Computed values

[r²SCAN+rVV10] α-cristobalite SiO2(101) with 4.9 single silanols per nm², reaction O-Sc(C5H5)2* + H2O → O-Sc(C5H5)(OH)* + CpH (co-reactant's ligand exchange; following O-H* + ScCp3 → O-Sc(C5H5)2* + CpH; the grafted Sc is bonded to one O and one OH of the surface), 1.63 nm² cell (remark: not checked against measurements): net energy change from isolated reactants to isolated products = 0.37 eV, E_rxn at the preferred site among those considered (non-interacting reactants to non-interacting products) = -0.41 eV, reaction energy ΔE_r before product desorption, referenced to the separated reactants = -0.54 eV, energy of desorption of the volatile reaction product = 0.91 eV
[r²SCAN on r²SCAN+rVV10 geometries] non-crystalline InGaZnO₄, reaction Ga-O + H2O → Ga-OH + H-O of one molecule with one Ga-O bond, at a 1.87 Å Ga–O bond taken as representative, attacked Ga coordinated to 5 O, leaving O to 1 Ga, 2 Zn and 1 In at angles of 103°, 106° and 131° to the bond (remark: the same calculation in r2SCAN+rVV10 missed its lab check on reaction energies; a learned potential made the glass; other bonds change too; the search is unsure in glasses with a metal; the attacked bond doesn't fully break): reaction energy relative to the gas-phase molecule and the pristine glass (negative = exothermic) = 0.34 eV